1. α-Al<sub>2</sub>O<sub>3</sub> (R-3c), Al interstitial (Al<sub>i</sub>), net spin 1 μB at charge 0 and 0 μB at charge -1, in a metastable form at charge 0: r2SCAN (remark: such values missed their lab check) energy released on relaxing charge state 0 from the equilibrium geometry of charge state -1 to its own 1.30 eV, electron–phonon coupling strength (Huang–Rhys factor) in charge state 0, from the geometry of charge state -1 21, effective vibrational quantum ħΩ at charge 0 along the generalized coordinate Q between charge states 0 and -1 51 meV, energy released on relaxing charge state -1 from the equilibrium geometry of charge state 0 to its own 1.42 eV, electron–phonon coupling strength (Huang–Rhys factor) in charge state -1, from the geometry of charge state 0 22, effective vibrational quantum ħΩ at charge -1 along the generalized coordinate Q between charge states 0 and -1 56 meV